First-principles data

| Crystal | Case | Functional | Remark | Result |
|---|---|---|---|---|
| Ta3N5 in the amorphous state | one He atom, at one cell's bottleneck, in a ring of 4 Ta and 4 N atoms, centred 1.66 Å from the nearest atom of the undisturbed glass, closest contact He to N 1.94 Å | PBE0-D3(BJ) on r2SCAN+rVV10 geometries | not checked against measurements; a learned potential made the glass; counted from a lower form of the glass | diffusion activation energy E_D (maximum along the most favourable pathway through the glass, measured from the most stable site) 1.62 eV |
| GeSe2 in the amorphous state | one Kr atom, single-cell bottleneck, center-to-nearest-atom distance 2.23 Å in the pristine glass, closest approach 3.14 Å between Kr and Se | rev-vdW-DF2 on r2SCAN+rVV10 geometries | not checked against measurements; a learned potential made the glass; counted from a lower form of the glass | diffusion activation energy E_D (maximum along the most favourable pathway through the glass, measured from the most stable site) 1.22 eV |
| LaAlO3 in the amorphous state | one H2 molecule | rev-vdW-DF2 on r2SCAN+rVV10 geometries | not checked against measurements; a learned potential made the glass; for the intact gas, which may also react with the glass; in some cells the gas reacts beyond the saddle, or a lower site may be missing, or a lower path may be missing, or a structure isn't fully relaxed | median of E_TS − E_min for diffusion over 5 cells (TS: highest point of the easiest path through the glass, min: lowest-energy site) 1.26 eV |
| amorphous SiBCN containing 8 atomic percent hydrogen (modeled as Si28B24N54C8H10) | one Xe atom, at one cell's bottleneck, in a ring of 8 Si, 3 B and 11 N atoms, centred 1.71 Å from the nearest atom of the undisturbed glass, closest contact Xe to H 2.51 Å | PBE0-D3(BJ) on r2SCAN+rVV10 geometries | not checked against measurements; the glass is a bond-switching model; counted from a lower form of the glass | diffusion activation energy E_D (maximum along the most favourable pathway through the glass, measured from the most stable site) 3.31 eV |
| Si46N32C26H28 model of a-SiCN:H at 21 at% H | one Xe atom, at one cell's bottleneck, in a ring of 10 Si, 6 C and 4 N atoms, centred 1.83 Å from the nearest atom of the undisturbed glass, closest contact Xe to H 2.49 Å | PBE0-D3(BJ) on r2SCAN+rVV10 geometries | not checked against measurements; the glass is a bond-switching model; counted from a lower form of the glass | diffusion activation energy E_D (maximum along the most favourable pathway through the glass, measured from the most stable site) 1.71 eV |
| ZnSnO3 in the amorphous state | one H2 molecule, single-cell bottleneck, center-to-nearest-atom distance 1.66 Å in the pristine glass, closest approach 1.68 Å between H and O | r2SCAN+rVV10 | not checked against measurements; a learned potential made the glass; for the intact gas, which may also react with the glass; the gas reacts beyond the saddle; the energy may include a settling of the glass; a lower path may be missing; a lower site may be missing | diffusion activation energy E_D (maximum along the most favourable pathway through the glass, measured from the most stable site) 1.47 eV |
| La2Si2O7 in the amorphous state | one H2O molecule, at one cell's bottleneck, in a ring of 2 La, 3 Si and 5 O atoms, centred 1.29 Å from the nearest atom of the undisturbed glass, closest contact H to O 1.82 Å | PBE0-D3(BJ) on r2SCAN+rVV10 geometries | not checked against measurements; a learned potential made the glass; bonds of the glass change; for the intact gas, which may also react with the glass; a lower path may be missing; counted from a lower form of the glass | diffusion activation energy E_D (maximum along the most favourable pathway through the glass, measured from the most stable site) 2.09 eV |